Relaxed structures from a DFT study of In on Ga's site at the Ga core of the Lomer edge dislocation in GaP (F-43m)

They can include metastable forms and reference structures, such as a clean host or a free molecule. Learned potentials proposed many of the starting structures, and made any amorphous part.

The defect in the dipole's cell (Ga279InP280, charge +1, net moment 1 μB), relaxed in r2SCAN:
560
Lattice="19.1433 -19.3605 -1.9294 19.1434 19.3605 1.9258 0 0 15.4207" pbc="T T T"
Ga 19.168 -17.301 -0.002
P 17.364 -15.867 -0.003
P 21.183 -15.92 -0.003
Ga 19.655 -11.77 -0.003
Ga 23.49 -11.805 -0.005
Ga 15.91 -11.671 -0.002
Ga 12.147 -11.507 -0.001
P 21.591 -10.388 -0.004
P 25.478 -10.439 -0.012
P 10.208 -10.254 0
P 14.078 -10.26 -0.002
P 17.818 -10.333 -0.003
Ga 8.288 -6.421 0.001
Ga 12.125 -6.419 -0.002
Ga 15.878 -6.307 -0.004
Ga 19.6 -6.223 -0.003
Ga 23.452 -6.206 -0.003
Ga 27.381 -6.125 -0.003
Ga 31.323 -6.126 -0.003
P 10.207 -5.173 -0.001
P 6.46 -5.022 0.002
P 13.954 -5.021 -0.003
P 17.664 -4.841 -0.002
P 21.471 -4.825 -0.002
P 25.357 -4.77 -0.003
P 33.347 -4.77 -0.003
P 29.352 -4.656 -0.003
Ga 8.987 -1.203 -0.002
Ga 11.423 -1.205 -0.007
Ga 5.307 -0.798 -0.005
Ga 15.109 -0.799 -0.008
Ga 1.463 -0.713 0
Ga 18.954 -0.714 -0.002
Ga 22.836 -0.67 -0.002
Ga 35.868 -0.669 -0.003
Ga 26.785 -0.576 -0.002
Ga 31.92 -0.575 -0.003
P 10.207 2.871 1.818
P 18.786 -18.646 1.926
Ga 21.382 -14.552 1.925
Ga 17.578 -14.508 1.925
P 23.382 -13.201 1.925
P 19.533 -13.137 1.925
P 15.833 -12.993 1.926
Ga 10.208 -8.965 1.927
Ga 14.073 -8.969 1.925
Ga 17.826 -8.994 1.925
Ga 21.601 -8.999 1.925
Ga 25.483 -9.018 1.925
Ga 29.352 -9.031 1.925
P 8.272 -7.707 1.928
P 12.144 -7.706 1.926
P 15.946 -7.621 1.925
P 19.692 -7.59 1.925
P 23.529 -7.609 1.925
P 27.418 -7.562 1.925
Ga 10.203 -3.899 1.926
Ga 6.563 -3.714 1.93
Ga 13.85 -3.712 1.923
Ga 17.476 -3.486 1.925
Ga 21.291 -3.452 1.925
Ga 25.227 -3.372 1.925
Ga 33.478 -3.373 1.925
Ga 29.353 -3.224 1.925
P 8.456 -2.44 1.926
P 11.954 -2.443 1.923
P 4.909 -2.129 1.928
P 15.507 -2.13 1.925
P 19.29 -2.063 1.926
P 23.148 -2.032 1.926
P 35.556 -2.032 1.925
P 27.154 -1.927 1.925
P 31.55 -1.927 1.925
Ga 7.851 1.801 1.908
Ga 12.563 1.797 1.907
Ga 3.885 2.013 1.927
Ga 16.53 2.012 1.926
Ga 20.392 2.058 1.926
Ga 24.177 2.118 1.926
Ga 34.527 2.119 1.924
Ga 27.702 2.575 1.925
Ga 31.002 2.575 1.925
P 5.995 3.323 1.927
P 14.419 3.32 1.928
P 18.377 3.439 1.927
P 22.195 3.492 1.927
P 25.759 3.772 1.926
P 32.944 3.772 1.924
P 29.352 4.122 1.925
Ga 8.248 7.443 1.913
Ga 12.167 7.443 1.913
Ga 16.069 7.554 1.926
Ga 19.905 7.588 1.927
Ga 23.65 7.689 1.927
Ga 27.413 7.854 1.926
P 10.208 8.885 1.926
P 14.081 8.921 1.918
P 17.968 8.971 1.927
P 21.741 9.026 1.927
P 25.481 9.099 1.927
Ga 19.96 13.137 1.927
Ga 23.68 13.052 1.928
Ga 16.108 13.154 1.927
P 18.088 14.535 1.927
P 21.895 14.519 1.927
Ga 19.168 -17.301 3.854
P 17.364 -15.867 3.853
P 21.183 -15.92 3.853
Ga 19.655 -11.77 3.853
Ga 23.49 -11.805 3.854
Ga 15.91 -11.671 3.853
Ga 12.147 -11.506 3.854
P 21.591 -10.388 3.853
P 25.478 -10.439 3.862
P 10.208 -10.254 3.855
P 14.078 -10.26 3.853
P 17.818 -10.333 3.853
Ga 8.289 -6.42 3.856
Ga 12.125 -6.418 3.853
Ga 15.877 -6.306 3.852
Ga 19.599 -6.223 3.853
Ga 23.452 -6.206 3.853
Ga 27.381 -6.125 3.853
Ga 31.324 -6.126 3.854
P 10.207 -5.172 3.855
P 6.461 -5.021 3.857
P 13.953 -5.02 3.852
P 17.664 -4.841 3.853
P 21.471 -4.825 3.853
P 25.357 -4.77 3.853
P 33.347 -4.77 3.853
P 29.352 -4.656 3.853
Ga 8.987 -1.206 3.858
Ga 11.423 -1.208 3.852
Ga 5.315 -0.793 3.856
Ga 15.101 -0.794 3.853
Ga 1.465 -0.713 3.856
Ga 18.952 -0.714 3.854
Ga 22.835 -0.67 3.854
Ga 35.869 -0.669 3.852
Ga 26.785 -0.576 3.853
Ga 31.92 -0.575 3.852
P 7.424 0.502 3.855
P 12.992 0.498 3.855
P 3.516 0.667 3.855
P 16.899 0.666 3.854
P 20.774 0.714 3.854
P 24.66 0.786 3.854
P 34.045 0.787 3.852
P 28.231 1.295 3.853
P 30.472 1.295 3.853
In 10.208 4.439 3.854
Ga 6.119 4.718 3.854
Ga 14.296 4.716 3.855
Ga 18.177 4.807 3.855
Ga 21.982 4.851 3.855
Ga 25.663 5.093 3.854
Ga 33.041 5.093 3.852
Ga 29.352 5.367 3.853
P 8.148 6.046 3.855
P 12.268 6.046 3.855
P 16.176 6.158 3.855
P 20.027 6.222 3.855
P 23.726 6.366 3.854
P 27.42 6.573 3.853
P 31.284 6.574 3.852
Ga 14.077 10.342 3.855
Ga 17.958 10.36 3.855
Ga 21.733 10.365 3.855
Ga 25.486 10.39 3.855
P 23.613 11.738 3.856
P 12.142 11.799 3.855
P 16.031 11.751 3.855
P 19.867 11.769 3.855
Ga 18.27 15.909 3.854
Ga 22.083 15.875 3.855
P 20.27 17.297 3.854
P 18.784 -18.646 5.781
Ga 21.397 -14.552 5.78
Ga 17.584 -14.508 5.78
P 23.408 -13.205 5.78
P 19.543 -13.138 5.78
P 15.837 -12.994 5.781
Ga 10.208 -8.965 5.782
Ga 14.073 -8.969 5.78
Ga 17.826 -8.994 5.78
Ga 21.601 -8.999 5.781
Ga 25.479 -9.014 5.787
Ga 29.352 -9.031 5.781
P 8.272 -7.707 5.783
P 12.144 -7.706 5.781
P 15.946 -7.621 5.779
P 19.692 -7.59 5.78
P 23.527 -7.606 5.783
P 27.418 -7.562 5.782
Ga 10.203 -3.899 5.784
Ga 6.563 -3.714 5.786
Ga 13.849 -3.712 5.779
Ga 17.476 -3.486 5.78
Ga 21.291 -3.452 5.781
Ga 25.227 -3.372 5.781
Ga 33.478 -3.372 5.781
Ga 29.353 -3.224 5.781
P 8.456 -2.44 5.787
P 11.954 -2.442 5.784
P 4.909 -2.129 5.784
P 15.507 -2.129 5.782
P 19.29 -2.063 5.781
P 23.148 -2.032 5.781
P 35.556 -2.032 5.78
P 27.154 -1.927 5.781
P 31.55 -1.927 5.78
Ga 7.851 1.801 5.803
Ga 12.564 1.797 5.802
Ga 3.885 2.013 5.783
Ga 16.53 2.012 5.782
Ga 20.392 2.058 5.782
Ga 24.177 2.118 5.782
Ga 34.527 2.119 5.779
Ga 27.702 2.575 5.781
Ga 31.002 2.575 5.78
P 5.996 3.323 5.782
P 14.419 3.321 5.783
P 18.376 3.439 5.783
P 22.195 3.492 5.782
P 25.759 3.772 5.781
P 32.944 3.772 5.78
P 29.352 4.122 5.78
Ga 8.248 7.443 5.796
Ga 12.168 7.443 5.797
Ga 16.069 7.554 5.785
Ga 19.905 7.588 5.783
Ga 23.65 7.689 5.782
Ga 27.413 7.854 5.781
P 10.208 8.885 5.783
P 14.081 8.921 5.792
P 17.968 8.971 5.784
P 21.741 9.026 5.783
P 25.481 9.099 5.782
Ga 19.96 13.137 5.783
Ga 23.681 13.053 5.783
Ga 16.108 13.154 5.783
P 18.089 14.535 5.782
P 21.896 14.519 5.782
P 10.207 2.871 5.892
Ga 19.169 -17.301 7.709
P 17.365 -15.867 7.708
P 21.184 -15.919 7.708
Ga 19.658 -11.771 7.707
Ga 23.497 -11.807 7.707
Ga 15.911 -11.671 7.708
Ga 12.148 -11.507 7.709
P 25.493 -10.457 7.707
P 21.596 -10.39 7.707
P 10.208 -10.254 7.709
P 14.079 -10.261 7.708
P 17.821 -10.334 7.707
Ga 8.288 -6.421 7.711
Ga 12.125 -6.419 7.709
Ga 15.878 -6.307 7.707
Ga 19.6 -6.223 7.708
Ga 23.452 -6.205 7.71
Ga 27.381 -6.125 7.709
Ga 31.323 -6.126 7.709
P 10.207 -5.173 7.711
P 6.46 -5.022 7.713
P 13.954 -5.021 7.707
P 17.664 -4.841 7.708
P 21.471 -4.825 7.709
P 25.357 -4.77 7.709
P 33.347 -4.77 7.709
P 29.352 -4.655 7.709
Ga 8.986 -1.203 7.716
Ga 11.424 -1.204 7.712
Ga 5.307 -0.798 7.717
Ga 15.108 -0.799 7.715
Ga 1.463 -0.713 7.711
Ga 18.953 -0.714 7.709
Ga 22.836 -0.67 7.709
Ga 35.868 -0.669 7.707
Ga 26.785 -0.575 7.708
Ga 31.92 -0.575 7.708
P 7.408 0.492 7.724
P 13.006 0.488 7.725
P 3.513 0.667 7.711
P 16.903 0.666 7.71
P 20.776 0.714 7.71
P 24.66 0.786 7.709
P 34.044 0.787 7.707
P 28.232 1.296 7.708
P 30.472 1.295 7.708
Ga 10.208 4.436 7.733
Ga 6.155 4.712 7.708
Ga 14.26 4.71 7.71
Ga 18.162 4.807 7.71
Ga 21.976 4.852 7.71
Ga 25.66 5.093 7.709
Ga 33.043 5.093 7.707
Ga 29.352 5.367 7.708
P 8.25 5.966 7.707
P 12.166 5.965 7.707
P 16.15 6.153 7.71
P 20.017 6.221 7.71
P 23.723 6.366 7.709
P 27.419 6.573 7.709
P 31.285 6.573 7.707
Ga 14.081 10.346 7.717
Ga 17.959 10.36 7.712
Ga 21.733 10.365 7.711
Ga 25.486 10.39 7.71
P 23.613 11.738 7.711
P 12.142 11.799 7.711
P 16.033 11.753 7.714
P 19.867 11.769 7.711
Ga 18.269 15.909 7.71
Ga 22.083 15.875 7.71
P 20.27 17.297 7.709
P 18.786 -18.646 9.636
Ga 21.398 -14.552 9.635
Ga 17.585 -14.507 9.636
P 23.409 -13.204 9.635
P 19.543 -13.138 9.635
P 15.837 -12.994 9.636
Ga 10.208 -8.966 9.637
Ga 14.074 -8.97 9.635
Ga 17.828 -8.995 9.635
Ga 21.604 -9.001 9.635
Ga 25.487 -9.026 9.635
P 8.271 -7.709 9.638
P 12.145 -7.708 9.636
P 15.948 -7.622 9.634
P 19.695 -7.592 9.635
P 23.533 -7.613 9.635
P 27.419 -7.564 9.636
Ga 10.203 -3.9 9.639
Ga 6.563 -3.716 9.641
Ga 13.849 -3.714 9.635
Ga 17.478 -3.488 9.637
Ga 21.29 -3.45 9.636
Ga 25.227 -3.371 9.636
Ga 33.477 -3.372 9.636
Ga 29.352 -3.223 9.636
P 8.456 -2.442 9.642
P 11.955 -2.445 9.639
P 4.906 -2.133 9.642
P 15.509 -2.133 9.64
P 19.289 -2.063 9.637
P 23.148 -2.031 9.636
P 35.555 -2.031 9.635
P 27.155 -1.926 9.636
P 31.55 -1.926 9.635
Ga 7.858 1.827 9.642
Ga 12.555 1.825 9.642
Ga 3.884 2.014 9.638
Ga 16.531 2.012 9.637
Ga 20.391 2.059 9.637
Ga 24.177 2.119 9.637
Ga 34.527 2.12 9.634
Ga 27.702 2.576 9.636
Ga 31.002 2.575 9.635
P 5.992 3.327 9.637
P 14.423 3.324 9.638
P 18.375 3.441 9.638
P 22.195 3.493 9.637
P 25.759 3.772 9.636
P 32.945 3.772 9.635
P 29.352 4.122 9.636
Ga 8.27 7.414 9.636
Ga 12.146 7.414 9.636
Ga 16.062 7.552 9.638
Ga 19.901 7.588 9.638
Ga 23.648 7.689 9.637
Ga 27.413 7.853 9.636
P 10.208 8.881 9.637
P 14.066 8.903 9.637
P 17.963 8.968 9.638
P 21.739 9.025 9.638
P 25.48 9.099 9.637
Ga 19.96 13.137 9.638
Ga 23.68 13.052 9.639
Ga 16.109 13.155 9.64
P 18.089 14.536 9.639
P 21.895 14.519 9.638
P 10.207 2.978 9.656
Ga 19.169 -17.301 11.564
P 17.365 -15.867 11.563
P 21.184 -15.919 11.563
Ga 19.658 -11.771 11.563
Ga 23.497 -11.807 11.563
Ga 15.911 -11.671 11.563
Ga 12.148 -11.507 11.564
P 25.493 -10.457 11.564
P 21.596 -10.39 11.562
P 10.208 -10.254 11.565
P 14.079 -10.261 11.563
P 17.821 -10.334 11.563
Ga 8.287 -6.422 11.566
Ga 12.126 -6.421 11.563
Ga 15.878 -6.308 11.562
Ga 19.601 -6.225 11.562
Ga 23.452 -6.205 11.56
Ga 27.381 -6.125 11.562
Ga 31.323 -6.126 11.562
P 10.207 -5.176 11.565
P 6.46 -5.024 11.568
P 13.954 -5.023 11.562
P 17.666 -4.843 11.563
P 21.471 -4.825 11.562
P 25.357 -4.77 11.562
P 33.346 -4.77 11.562
P 29.352 -4.655 11.562
Ga 8.989 -1.201 11.568
Ga 11.421 -1.202 11.562
Ga 5.313 -0.793 11.566
Ga 15.102 -0.793 11.564
Ga 1.464 -0.713 11.566
Ga 18.952 -0.714 11.564
Ga 22.835 -0.669 11.564
Ga 35.869 -0.669 11.562
Ga 26.785 -0.575 11.564
Ga 31.92 -0.575 11.563
P 7.421 0.504 11.565
P 12.994 0.5 11.565
P 3.515 0.668 11.566
P 16.901 0.667 11.565
P 20.774 0.714 11.564
P 24.66 0.786 11.564
P 34.045 0.787 11.562
P 28.232 1.296 11.563
P 30.472 1.296 11.563
Ga 10.208 4.452 11.566
Ga 6.155 4.713 11.565
Ga 14.26 4.711 11.566
Ga 18.161 4.807 11.565
Ga 21.975 4.852 11.565
Ga 25.66 5.093 11.564
Ga 33.044 5.093 11.562
Ga 29.352 5.368 11.563
P 8.249 5.968 11.565
P 12.167 5.968 11.565
P 16.15 6.154 11.566
P 20.016 6.221 11.566
P 23.722 6.366 11.565
P 27.419 6.573 11.564
P 31.285 6.573 11.562
Ga 10.208 10.326 11.565
Ga 14.073 10.334 11.565
Ga 17.956 10.359 11.566
Ga 21.731 10.364 11.565
Ga 25.485 10.389 11.565
P 16.027 11.747 11.565
P 23.611 11.737 11.565
P 12.141 11.796 11.565
P 19.865 11.767 11.565
Ga 18.27 15.91 11.565
Ga 22.081 15.873 11.566
P 20.27 17.298 11.564
P 18.784 -18.646 13.491
Ga 21.397 -14.552 13.491
Ga 17.584 -14.508 13.491
P 23.408 -13.205 13.49
P 19.543 -13.138 13.49
P 15.837 -12.994 13.491
Ga 10.208 -8.966 13.493
Ga 14.073 -8.97 13.491
Ga 17.826 -8.995 13.49
Ga 21.601 -8.999 13.489
Ga 25.479 -9.014 13.484
Ga 29.352 -9.031 13.49
P 8.271 -7.708 13.494
P 12.144 -7.707 13.492
P 15.947 -7.621 13.49
P 19.693 -7.591 13.49
P 23.527 -7.606 13.487
P 27.418 -7.562 13.489
Ga 10.203 -3.901 13.491
Ga 6.563 -3.716 13.495
Ga 13.849 -3.714 13.489
Ga 17.478 -3.488 13.489
Ga 21.291 -3.452 13.49
Ga 25.227 -3.372 13.49
Ga 33.478 -3.373 13.49
Ga 29.352 -3.224 13.49
P 8.456 -2.442 13.492
P 11.955 -2.445 13.488
P 4.906 -2.133 13.49
P 15.509 -2.133 13.488
P 19.29 -2.064 13.491
P 23.148 -2.032 13.491
P 35.555 -2.032 13.49
P 27.155 -1.927 13.491
P 31.55 -1.927 13.49
Ga 7.858 1.827 13.489
Ga 12.555 1.824 13.488
Ga 3.884 2.014 13.493
Ga 16.531 2.012 13.492
Ga 20.391 2.059 13.492
Ga 24.177 2.119 13.492
Ga 34.527 2.12 13.49
Ga 27.702 2.576 13.491
Ga 31.002 2.575 13.491
P 10.208 2.978 13.475
P 5.992 3.327 13.492
P 14.423 3.324 13.493
P 18.375 3.441 13.493
P 22.195 3.493 13.492
P 25.759 3.772 13.491
P 32.944 3.772 13.49
P 29.352 4.122 13.491
Ga 8.27 7.414 13.494
Ga 12.146 7.414 13.494
Ga 16.062 7.552 13.493
Ga 19.901 7.588 13.493
Ga 23.648 7.689 13.492
Ga 27.412 7.853 13.491
P 10.208 8.881 13.493
P 14.066 8.903 13.494
P 17.963 8.969 13.494
P 21.738 9.025 13.493
P 25.48 9.099 13.492
Ga 19.958 13.135 13.492
Ga 23.68 13.051 13.493
Ga 16.109 13.154 13.49
P 18.088 14.535 13.491
P 21.894 14.517 13.492
P 7.409 0.491 15.406
P 13.006 0.487 15.406
P 3.513 0.667 15.42
P 16.903 0.666 15.419
P 20.776 0.714 15.419
P 24.66 0.786 15.419
P 34.044 0.787 15.417
P 28.232 1.296 15.418
P 30.472 1.295 15.418
Ga 10.207 4.436 15.397
Ga 6.155 4.712 15.421
Ga 14.26 4.71 15.422
Ga 18.162 4.807 15.421
Ga 21.976 4.852 15.42
Ga 25.66 5.093 15.419
Ga 33.043 5.093 15.418
Ga 29.352 5.368 15.418
P 8.25 5.966 15.423
P 12.166 5.965 15.423
P 16.15 6.153 15.421
P 20.017 6.221 15.421
P 23.723 6.366 15.42
P 27.419 6.573 15.419
P 31.285 6.573 15.418
Ga 14.081 10.346 15.414
Ga 17.958 10.36 15.42
Ga 21.732 10.364 15.421
Ga 25.486 10.389 15.42
P 23.612 11.738 15.421
P 12.142 11.799 15.419
P 16.033 11.753 15.417
P 19.867 11.769 15.42
Ga 18.269 15.909 15.419
Ga 22.081 15.873 15.419
P 20.269 17.297 15.419
